Compound  Case  Functional  Remark  Result
clean monoclinic HfO2(-111) surface  surface O atom (bonded to 2 Hf, and to Si of the adsorbate; 0.1 Å above the adsorbate-free surface's top heavy atom) beside reacted Si2H6 (split into SiH3 (on O) and SiH3 (on Hf)), adsorption density 0.76 nm⁻²  PBEsol ΔSCF on r²SCAN+rVV10 geometries  its lab check passed, but had no case like this; other products may be lower  core-level O 1s binding energy (from the vacuum level of the adsorbate-free surface, calibrated to one measured line) 536.71 eV; core-level O 1s binding-energy shift (relative to the substrate's own line) 1.06 eV
Ir(111), with a quarter layer of O in fcc hollows (2×2)  surface O atom (bonded to S of the adsorbate; 1.5 Å above the adsorbate-free surface's top heavy atom) beside reacted SF4 (split into F2OS (with O from the slab, on Ir) and 2 × F (on Ir)), coverage 0.98 per nm²  RPBE ΔSCF on r²SCAN+rVV10 geometries  its lab check passed, but had no case like this; other products may be lower  core-level O 1s binding energy (from the Fermi level, calibrated to one measured line) 531.15 eV
α-cristobalite SiO2(101) surface with 4.9 single silanol groups per nm²  O atom (in Cl4HMoO; bonded to H and Mo; donating an H bond to O) of the adsorbed product of the step O-H* + MoOCl4 → O-MoCl4(OH)*, adsorption density 0.61 nm⁻²  PBEsol ΔSCF on r²SCAN+rVV10 geometries  its lab check passed, but had no case like this; the product may have lower forms  core-level O 1s binding energy (from the vacuum level of the adsorbate-free surface, calibrated to one measured line) 537.69 eV; core-level O 1s binding-energy shift (relative to the substrate's own line) -0.25 eV
Mo(110) with half a monolayer of O adsorbed at three-fold hollows in a (2×1) pattern  surface O atom (bonded to 3 Mo, and to Si of the adsorbate; 0.3 Å above the adsorbate-free surface's top heavy atom) beside reacted SiH3(NiPr2) (split into C6H16NSi (on O) and H (on Mo)), adsorption density 0.89 nm⁻²  r²SCAN ΔSCF on r²SCAN+rVV10 geometries  its lab check passed, but had no case like this; other products may be lower  core-level O 1s binding energy (from the Fermi level, calibrated to one measured line) 531.43 eV
hydroxylated (0001) surface of α-Al2O3 with a bridging OH density of 15.3 nm⁻²  O atom (in AlHO; bonded to H and Al) of the adsorbed product of the step (O)2AlMe* + H2O → (O)2Al(OH)* + CH4 (earlier: AlMe3 monomer binds at O-H and loses Me as CH4, then the grafted group loses Me as CH4 to another O-H), adsorption density 0.73 nm⁻²  PBEsol ΔSCF on r²SCAN+rVV10 geometries  its lab check passed, but had no case like this; the product may have lower forms  core-level O 1s binding energy (from the vacuum level of the adsorbate-free surface, calibrated to one measured line) 536.18 eV; core-level O 1s binding-energy shift (relative to the substrate's own line) 1.84 eV
gaseous pentacarbonyliron (Fe(CO)5)  O atom (bonded to C; the higher in binding energy of 2 such; one of 2 alike), molecule in vacuo  HSE06 ΔSCF on r²SCAN+rVV10 geometries  -  core-level O 1s binding energy (from the vacuum level, calibrated to one measured line) 540.36 eV; core-level O 1s binding-energy shift (relative to O bonded to 2 H in gaseous H2O) 0.46 eV
clean Rh(111)  O atom (bonded to 3 Rh of the surface; one of 2 alike) of the adsorbed product of the step O2 → O* + O* (O2 dissociates at its O-O bond), adsorption density 1.01 nm⁻²  RPBE ΔSCF on r²SCAN+rVV10 geometries  the product may have lower forms  core-level O 1s binding energy (from the Fermi level, calibrated to one measured line) 529.92 eV
bare Ru(0001)  O atom (bonded to C, and to 2 Ru of the surface) of intact adsorbed HCHO, coverage 0.99 per nm²  RPBE ΔSCF on r²SCAN+rVV10 geometries  -  core-level O 1s binding energy (from the Fermi level, calibrated to one measured line) 530.66 eV
bare (100)-oriented silicon surface with asymmetric dimers in a primitive (2×2) pattern  O atom (in OH; bonded to H, and to Si of the surface; one of 2 alike) of reacted H2O2 (split into 2 × OH (on Si)), adsorption density 0.85 nm⁻²  r²SCAN ΔSCF on r²SCAN+rVV10 geometries  other products may be lower  core-level O 1s binding energy (from the vacuum level of the adsorbate-free surface, calibrated to one measured line) 537.07 eV
monoclinic HfO2(001) film with TaN(001) top and bottom electrodes  O atom (bonded to 3 Hf at 1.96 to 2.22 Å; 3.6 Å into the monoclinic HfO2(001) from the electrode's outer plane) in a stack  LAK ΔSCF on r²SCAN geometries  atoms' shifts narrowly missed their lab check; one small model of the interface; the stack has a lower, rebuilt form; the oxide's binding energies are probably too high  core-level O 1s binding energy (from the Fermi level, calibrated to one measured line) 532.03 eV
amorphous InGaZnO4 with 6.9 OH groups/nm²  surface O atom (bonded to H and Ga, and to Mg of the adsorbate; accepting an H bond from O; 0.8 Å below the adsorbate-free surface's top heavy atom) beside the adsorbed product of the step O-Mg(C5H5)* + H2O → O-Mg(OH)* + CpH (earlier: MgCp2 binds at O-H and loses Cp as CpH), adsorption density 0.86 nm⁻²  HSE06 ΔSCF on r²SCAN+rVV10 geometries  its lab check passed, but had no case like this; one small patch, and a learned potential made the glass; the surface is metastable, as it has a lower form; the product may have lower forms  core-level O 1s binding energy (from the vacuum level of the adsorbate-free surface, calibrated to one measured line) 537.52 eV; core-level O 1s binding-energy shift (relative to the substrate's own line) 2.98 eV
clean TiN(100)  O atom (bonded to 2 O) of intact adsorbed O3, adsorption density 0.86 nm⁻²  RPBE ΔSCF on r²SCAN+rVV10 geometries  its lab check passed, but had no case like this; at best metastable, as a reacted form is lower  core-level O 1s binding energy (from the Fermi level, calibrated to one measured line) 532.80 eV
hydroxyl-covered wurtzite-type ZnO(0001) bearing 5.6 bridge-bonded OH groups per square nanometer  surface O atom (bonded to H and 2 Zn; accepting an H bond from O; 0.2 Å above the adsorbate-free surface's top heavy atom) beside the adsorbed product of the step O-InMe2* + H2O → O-InMe(OH)* + CH4 (earlier: InMe3 binds at O-H and loses Me as CH4), adsorption density 0.92 nm⁻²  r²SCAN ΔSCF on r²SCAN+rVV10 geometries  its lab check passed, but had no case like this; the slab has an unscreened polarization field; the slab's own field lowers the top's lines by roughly 0.2 eV against the substrate's; the product may have lower forms  core-level O 1s binding energy (from the vacuum level of the adsorbate-free surface, calibrated to one measured line) 534.52 eV; core-level O 1s binding-energy shift (relative to the substrate's own line) 1.25 eV; initial-state part of the O 1s shift (relative to the substrate's own line) 0.23 eV
β-Si3N4(0001) termination carrying 6.0 NH2 + 6.0 NH per nm²  O atom (in a molecule with no bond to the surface; bonded to C; accepting an H bond from N) of intact adsorbed HCOOH, adsorption density 0.67 nm⁻²  r²SCAN ΔSCF on r²SCAN+rVV10 geometries  its lab check passed, but had no case like this  core-level O 1s binding energy (from the vacuum level of the adsorbate-free surface, calibrated to one measured line) 536.29 eV
TiN(001)/m-HfO2(010)/TiN(001) stack with 3.7 extra O atoms per nm²  O atom (bonded to 2 Ti at 1.80 to 2.65 Å and 1 Hf at 1.96 Å; bonded to the added Ti; 1.8 Å into the monoclinic HfO2(010) from the electrode's outer plane) at Ti on Hf's site (3.2 Å into the monoclinic HfO2(010) from the electrode's outer plane) in a stack  LAK ΔSCF on r²SCAN geometries  atoms' shifts narrowly missed their lab check; one small model of the interface; the oxide's binding energies are probably too high  core-level O 1s binding energy (from the Fermi level, calibrated to one measured line) 529.84 eV